Computed values

GGA-PBEsol run on M'-type YTaO4, -1.5% biaxial strain in the (010) plane, other dimensions held finished: lowest optical phonon frequency at Γ (imaginary shown as negative) = 124.6 1/cm, average high-frequency dielectric constant = 4.726, long-wavelength index of refraction (isotropic average) = 2.174
SOGGA run on monoclinic Ag2Ga2Se3Te [C2, No. 5] finished: lowest optical phonon frequency at Γ (imaginary shown as negative) = 20.93 1/cm
GGA-PBEsol run on trigonal Sc2InAl3N6 [P3m1, No. 156] finished: lowest optical phonon frequency at Γ (imaginary shown as negative) = 93.60 1/cm, average high-frequency dielectric constant = 7.685, lattice thermal conductivity at 300 K, averaged over x, y and z = 10.58 W/mK, phonon thermal conductivity perpendicular to the c-axis at 300 K = 11.85 W/mK, average κ_L at 300 K (isotopically pure) = 10.59 W/mK, long-wavelength index of refraction (isotropic average) = 2.772
rVV10 run on hexagonal GeSb4Te7 [P-3m1, No. 164], +1.5% uniaxial strain along [11-20] finished: lowest optical phonon frequency at Γ (imaginary shown as negative) = -34.75 1/cm
PET-OMat-S (machine-learned potential) run on trigonal ScZr2N3 [P-3m1, No. 164], on the lattice of YZr2N3 finished: lowest optical phonon frequency at Γ (imaginary shown as negative) = 116.6 1/cm
GGA-PBEsol run on tetragonal Pt2CoAl3 [P4/mmm, No. 123] finished: lowest optical phonon frequency at Γ (imaginary shown as negative) = 52.39 1/cm
optB88-vdW run on hexagonal-diamond Ge [P6_3/mmc, No. 194], +2.4% biaxial strain in the (11-20) plane, other dimensions held finished: lowest optical phonon frequency at Γ (imaginary shown as negative) = 52.47 1/cm
rVV10 run on monoclinic InSiTe2S [C2, No. 5] finished: lowest optical phonon frequency at Γ (imaginary shown as negative) = 30.77 1/cm